DFT results

- BeZnSn2As4 (space group I-42m): hybrid DFT (HSE06) aa component of the lattice thermal conductivity tensor at room temperature (phonon Boltzmann equation, DFT-HSE06) 22.42 W/m-K, κ_lat along the b axis at room temperature from the phonon Boltzmann equation in HSE06 22.42 W/m-K, HSE06 κph(300 K) along the crystallographic c axis from the Peierls–Boltzmann equation 18.18 W/m-K, cutoff MFP giving half of the total lattice thermal conductivity at room temperature by the BTE with the HSE06 hybrid functional 212.2 nm, mean lattice contribution to the thermal conductivity at room temperature with all elements monoisotopic (Boltzmann equation, HSE06) 22.15 W/m-K, τ_4ph⁻¹/τ_tot⁻¹ for heat-carrying phonons at room temperature (HSE06, Boltzmann equation) 10.0 %